DFT results

Compound  Case  Functional  Result
third intermediate in the aqueous cleavage of the Si-H bond of SiH2(NH2)-H (a cluster model of hydrogen-rich nitride or polysilazane) by HF2⁻  3 further explicit waters, etchant at 1 mol/L, associative path; at this point: with the bond broken and a new group on the center  ωB97M-V/SMD//B3LYP-D4  IAO net charge q(Si) of the central atom 1.43 e; IAO charge on the leaving H -0.56 e
third transition state in the aqueous cleavage of the Si-Ge bond of Si(OH)2-Ge on an edge of a ten-atom cage cut from silicon and capped with H, as on a (100) face, with Si elsewhere (a cluster model of SiGe) by HF  3 further explicit waters, etchant at 1 mol/L, associative path; at this point: 2 H transfers  ωB97M-V/SMD//B3LYP-D4  IAO net charge q(Si) of the central atom 1.61 e; IAO charge on the leaving Ge -0.29 e